First-principles data

compound & space group & method & remark & hole conductivity effective mass (directional harmonic mean) [m₀] \\
\hline
diindium pentatelluride (In2Te5) & Cmc2_1 & rev-vdW-DF2 & doubtful: two programs disagree under rev-vdW-DF2 & 0.365 \\